First-principles data

Formula; Space group; Case; Theory; Remark; ²⁷Al Fermi contact coupling A_iso [MHz]; b(²⁷Al) = (A∥ − A_iso)/2 [MHz]
alpha-Al2O3; -; Au in an interstitial position (Au_i), charge 0, spin 1/2, about C1 symmetry, nucleus: Al with 5 O at 1.77 to 1.99 Å, 2.41 Å from the atom with the most spin; HSE06 hybrid DFT; "this charge is never the stable one; the isotropic part lacks core polarization"; 68.9; 4.54
AlN; -; Fe incorporated on the Al sublattice (Fe_Al), charge +1, spin 2, about C3v symmetry, nucleus: Al with 4 N at 1.87 to 1.90 Å, 3.14 Å from the atom with the most spin, mean of 6 alike; DD-PBE0 on HSE06 geometries; the isotropic part lacks core polarization; 4.21; 0.86
o-HfO2; Pca2_1; complex formed by Al incorporated on the Hf sublattice and H in an interstitial position (Al_Hf–H_i), charge -1, spin 1/2, about C1 symmetry, nucleus: Al with 6 O at 1.87 to 2.04 Å, part of the defect, 3.9 Å from the atom with the most spin; DD-PBE0 on HSE06 geometries; "this charge is never the stable one; the electron may be partly the host's own; the isotropic part lacks core polarization"; 1.20; 0.34